1. TiFeN (P4/nmm), spins up-down-up-down: HSE (remark: doubtful) energy referenced to the calculation started from parallel spins 821.8 meV per Fe atom
2. C4H8Cl2N8Zn (P21/c): r2SCAN+D3(BJ) theoretical band gap 4.96 eV
3. Hg3Mg5S7Se (P3m1): HSE formation energy -1.02 eV/atom
4. In4PAsSb2 (Aem2): r²SCAN lattice parameter along the a axis 8.902 Å, b-axis lattice constant 8.880 Å, cell length c 12.51 Å, D_calc 5.433 g/cm^3, mean nearest-neighbor separation 2.656 Å, distance from arsenic to the closest atom in its first coordination shell 2.642 Å
5. Ag7Si2 (P-3m1): BEEF-vdW formation energy 0.21 eV/atom
6. YWN3 (C2/c), at 2.5 GPa: HSE theoretical minimum direct energy gap 3.655 eV
7. SrTi3O7 (P21/m), -2% strain applied along the [100] axis: rigid-ion Morse (force field) V/N 12.6 Å^3/atom
8. CaRuPb2O6 (R-3), +4.5% strain applied along the [1-100] axis: GGA-PBEsol near-Fermi-level density of states (DOS, window half-width ≈ 0.2 eV) 0.383 states/eV per atom, spin polarization P close to the Fermi level 30.69 %, largest local spin magnetic moment μ_spin 0.853 μ_B, strain energy per atom 8.519 meV atom⁻¹, stress along the uniaxial loading direction (positive for tension) 4.243 GPa
9. HfTiGe2O8 (I-4), (001) plane strained biaxially by -0.8%: WC V/N 9.8 Å^3/atom
10. Pd5Zn (P4/mmm): GGA-PBEsol near-Fermi-level density of states (DOS, window half-width ≈ 0.2 eV) 1.414 states/eV per atom
11. Cu8AgAu (P2/m): MGGAC near-Fermi-level density of states (DOS, window half-width ≈ 0.2 eV) 0.272 states/eV per atom
12. CoNi3PbGe (P3m1): r²SCAN near-Fermi-level density of states (DOS, window half-width ≈ 0.2 eV) 0.611 states/eV per atom, spin polarization P close to the Fermi level -15.37 %, largest local spin magnetic moment μ_spin 0.774 μ_B
13. PdCu2In2 (R-3m): GGA-PBEsol V/N 15.9 Å^3/atom
14. ScRuZn5 (P4/mmm), (001) plane strained biaxially by -2.4%: DFT-LDA near-Fermi-level density of states (DOS, window half-width ≈ 0.2 eV) 0.643 states/eV per atom
15. Mg3LuSc2N3O3 (C2/m): HLE17 mh* (harmonic average over directions) 0.399 m₀
16. Hg2SnSiP4 (Fmm2): PET-MAD-S 1.6+D3(BJ) (machine-learned potential) energy per atom referenced to the I-4 atomic arrangement 32.70 meV atom⁻¹
17. V2C (I4/mcm): DFT-LDA (remark: doubtful: it includes the strain energy of another functional's geometry) formation energy -0.41 eV/atom [measured: V2C (phase not stated): formation enthalpy -147.5 kJ/mol (298 K)]
18. KTlBr2 (R-3m): SOGGA11-X (remark: without LO-TO splitting) highest phonon wavenumber at q = 0 (without LO–TO splitting) 122 1/cm
19. LaNi (P63/mmc): r²SCAN D_calc 7.126 g/cm^3, mean nearest-neighbor separation 2.716 Å, lattice parameter along the a axis 4.623 Å, cell length c 4.976 Å, mean Ni-site bond distance (CN = 8) 2.830 Å
20. WPt2Cd (P4/mmm): r²SCAN V/N 16.2 Å^3/atom
21. AgTlMnTe2 (F222), at 1 GPa: HSE lattice parameter along the a axis 6.204 Å, b-axis lattice constant 6.199 Å, cell length c 14.95 Å, D_calc 7.188 g/cm^3, mean nearest-neighbor separation 2.987 Å, distance from tellurium to the closest atom in its first coordination shell 2.816 Å
22. FeCN2 (P-6m2): HSEsol total magnetic moment per atom 0.00 Bohr magnetons per atom
23. C10H10Br2N2 (P-1), at p = 3 GPa: rVV10 largest C–ligand distance in the first coordination shell 1.468 Å, dilatation ΔV/V -13.92 %
24. Ga4Al3As7 (R3): MACE-MPA-0 (machine-learned potential) formation energy -0.41 eV/atom